Computed values

[r2SCAN shifted to the HSE06 gap] lithium strontium technetium oxide (LiSr2TcO6) in P2_1/c, No. 14: refractive index extrapolated to infinite wavelength = 2.47, electronic dielectric constant = 6.12, refractive index at 589 nm = 2.80, long-wavelength refractive-index anisotropy = 0.006, birefringence at 589 nm = 0.022, optical absorption edge at 1 μm⁻¹ (direct transitions only) = 2.61 eV
[HSE06] Nb3SIBr6 in P3m1, No. 156: calculated smallest direct band-gap energy E_g,dir = 1.58 eV, calculated E_gap with SO coupling = 1.58 eV, calculated minimum direct band gap with spin-orbit coupling = 1.58 eV
[r2SCAN] ScTi6Sn4 intermetallic in R-3m, No. 166: mean local plus induced spin moment per Ti atom = 1.06 μ_B
[r2SCAN+U] copper iron fluoride (Cu2FeF6) in P2_1/c, No. 14: Cu–F nearest-neighbor distance = 1.89 angstrom, Fe–F nearest-neighbor distance = 1.99 angstrom